Calculated properties

| Compound | System | Functional | Remark | Reaction enthalpy ΔH at T = 298 K [eV] |
|---|---|---|---|---|
| reaction Ru(cod)(CO)3(g) + 19 H2O(g) → Ru(s) + 11 CO2(g) + 25 H2(g) | cod: 1,5-cyclooctadiene | ωB97M-V with measured sublimation enthalpies | this method missed its lab check | 6.76 |